First-principles data

Q: What does HSE06 give for F on O's site next to Sr on Hf's site in HfZrO4 (space group Pc) (an ordered alloy)?
A: The metastable transition level above valence band (0/-1) is 0.80 eV, the metastable transition level below conduction band (0/-1) is 4.78 eV, the metastable transition level above valence band (-1/-2) is 5.52 eV, the metastable transition level below conduction band (-1/-2) is 0.07 eV, the metastable transition level above valence band (-2/-3) is 5.42 eV and the metastable transition level below conduction band (-2/-3) is 0.16 eV.